Computed values

With DFT-PBEsol, we obtain for Pb substituting for In in InGeI3 in Cmcm (1 in 6) a theoretical widest gap near the Fermi level of 1.256 eV and a theoretical gap between filled and empty levels of 0.000 eV. With MS-B86bl, we obtain for gallium replacing arsenic in Sc₂AsO in R-3m (1 out of 7) a density of states within about 0.4 eV of the Fermi level of 0.444 states/eV per atom. Calculations on PtAu₃B₄ in C222 with DFT-r2SCAN (remark: doubtful: the cell and its end members may not have kept one structure) yield an energy of mixing from PtB and AuB in the I4/mmm structure of 26.84 meV/atom. With DFT-PBEsol, we obtain for Ta₂MoFe (110) in Fm-3m (8.8 Å slab) a density of states within about 0.2 eV of the Fermi level of 0.877 states/eV per atom. Calculations on a neutral interstitial hydrogen atom in Ta₁₃W₃ in Amm2 (supercell of 32 atoms) with HSE03 yield a density of states within about 0.4 eV of the Fermi level of 0.934 states/eV per atom. Calculations on φ-AgIn2 in I4/mcm with DFT (LDA) (remark: doubtful) yield a density of states within about 0.4 eV of the Fermi level of 0.344 states/eV per atom. With DFT-PBEsol, we obtain for Ba₂Al in C2/m a formation energy of -0.07 eV per atom. With DFT-HSE06, we obtain for MgBeSe2 in Cm a formation energy of -1.12 eV per atom.